First-principles data

CrIr3 [Pm-3m] | r2SCAN | minimum chromium–iridium bond distance d_min 2.69 Å
Sr2Pd12Ga7 [P-6] | r2SCAN | volume per atom 17.0 Å^3/atom